ordered HfPtS₁.₅Se₂.₅ (P3m1, no. 156), +2% uniaxial deformation along [11̄00]; r²SCAN+D3(BJ); E_strain: 3.662 meV atom⁻¹; σ (uniaxial, tension positive): 2.680 GPa